Simulation summary

K2NaLaBr6 in P21/c; HSE06; computed least direct gap 5.78 eV; computed band gap with spin-orbit coupling 5.59 eV; computed least direct gap with spin-orbit coupling 5.62 eV
NaCa2AsO in P4/mmm; r²SCAN; computed least direct gap 1.30 eV
Na6NiBr6Cl2 in Fm-3m; HSE06; computed least direct gap 3.91 eV
PrPmO2S in P3m1; HSE06 (remark: 4f levels left out); computed least direct gap 4.49 eV
Na3PaNp2N6 in C2/m; HSE06; computed least direct gap 2.39 eV
MgGa2VO6 in P1; HSE06; computed least direct gap 3.02 eV
Cs3AuSi4 in Pmmn; HSE06; computed least direct gap 1.43 eV; computed band gap with spin-orbit coupling 1.20 eV; computed least direct gap with spin-orbit coupling 1.34 eV
Cs2Au2SeS in Amm2; HSE06; computed least direct gap 2.93 eV; computed band gap with spin-orbit coupling 2.54 eV; computed least direct gap with spin-orbit coupling 2.80 eV
KPbMgCl6 in P-31c; HSE06; computed least direct gap 0.91 eV; computed band gap with spin-orbit coupling 0.85 eV
Ag2CuPdF6 in P21/c; r²SCAN; computed least direct gap 1.20 eV
Na4V2O7 in C2/m; r²SCAN; computed least direct gap 3.80 eV
C6H18Cl2N2O2Zn in P21; HSE06; computed least direct gap 6.56 eV; computed band gap with spin-orbit coupling 6.56 eV
Zn2B2O5 in P-1; HSE06; computed least direct gap 5.78 eV; computed band gap with spin-orbit coupling 5.76 eV
Ca2LaTaO6 in R-3; HSE06; computed least direct gap 5.54 eV; computed band gap with spin-orbit coupling 5.33 eV; computed least direct gap with spin-orbit coupling 5.52 eV
ordered Ba0.75Ca0.25Te in Cmmm; r2SCAN+rVV10; computed least direct gap 1.85 eV; computed band gap with spin-orbit coupling 1.56 eV
BaFeSi4O10 in P21212; HSE06; computed least direct gap 4.32 eV